| Crystal | Space group | System | Functional | Remark | Result |
|---|---|---|---|---|---|
| rock-salt TmAs | Fm-3m | - | DFT-LDA | - | mean density of states in a window of roughly ±0.2 eV centred on EF 5.767 states/eV per atom; mean carrier speed at the Fermi energy 0.611 10⁵ m/s; spin polarisation of the electronic states near the Fermi level -93.95 %; largest local spin magnetic moment μ_spin 1.566 Bohr magnetons |
| fluorite-type cobalt disilicide | - | +3% shear deformation between [001] and [110] | GFN1-xTB (tight binding) | without LO-TO splitting | highest phonon wavenumber at q = 0 (without LO–TO splitting) 341 1/cm |
| CaGeV2O8 | C2/c | - | r²SCAN | - | net spin moment 0.0 μB/atom |
| TaSbO5 | P2/m | - | GGA-PBEsol | - | bulk modulus K 148 GPa |